{"compound": "ordered Sn0.375Ge0.25Si0.375", "space_group": "Cm", "method": "r2SCAN+rVV10", "excess enthalpy over a mechanical mixture of Cm Ge5Si3 and Cm Sn5Si3 [meV per atom]": 29.48}